Simulation summary

Ir2CoPt (P4mm), Al substituting for Co, 1 in 8 by DFT (r2SCAN) (remark: doubtful: it includes the strain energy of another functional's geometry) → substitutional energy -2.00 eV
cubic ZrRuFeSn intermetallic (F$\bar{4}$3m), (110) face, 4.4 Å thick by BEEF-vdW → work function Φ 4.04 eV
alpha-PbCl2-type MnF$_{2}$, neutral $\mathrm{Li_{i}}$ defect, 24-site supercell, μ_Mn at the Mn-rich limit by BLYP (remark: not the ground state; doubtful: it includes the strain energy of another functional's geometry) → formation energy E$_{f}$ 1.35 eV
orthorhombic Mg$_{3}$CdS$_{2}$Se$_{2}$ (Cmm2) by hybrid DFT (HSE06) → unit cell dimension a 8.268 angstrom, b-axis lattice constant 8.286 angstrom, cell parameter along the c axis 5.847 angstrom
orthorhombic Hf$_{2}$Ti$_{4}$SiGeO$_{16}$ (Immm) by LDA+U → hole effective mass m$_{h}$* harmonically averaged over directions 1.931 m_e
(11$\bar{2}$0)-oriented trigonal InAl$_{3}$P$_{2}$Sb$_{2}$ surface (P3m1), 6.3 Å thick by DFT (PBEsol) → E$_{surf}$ 0.62 J m⁻²
La3Pt4 (R-3), Y substituting for La, 1 in 12 by DFT (r2SCAN) → unit cell dimension a 13.87 angstrom, cell parameter along the c axis 5.818 angstrom, average of the 10 shortest interatomic distances from the doping site 3.117 angstrom, relative change in mean atomic volume -0.997 %
1T-NbS$_{2}$, $\mathrm{N_{S}}$ defect, sublattice concentration 1/18 by SevenNet-l3i5 (machine-learned potential) (remark: doubtful: it includes the strain energy of another functional's geometry) → substitutional energy 1.03 eV